First-principles data

Task: estimate the DFT (r2SCAN) result for a Zn atom (bonded to 4 O; 2.93 Å from the defect) at interstitial H (charge +1; as a hydroxyl; nearest metals Zn at 2.3 Å, Zn at 2.3 Å, Zn at 2.7 Å, Zn at 2.7 Å and Ga at 2.8 Å) in In-Ga-Zn oxide (amorphous, 2:1:3 metal atomic ratio) (remark: such values missed their lab check; a learned potential made the glass).
Answer: zinc-67 quadrupolar coupling C_Q -22.9 MHz and η_Q 0.26